Computed values

- TiSiC2 (P3m1), biaxially strained by +3.6% in the (0001) plane: GGA-PBE strain perpendicular to the (0001) plane -2.050 %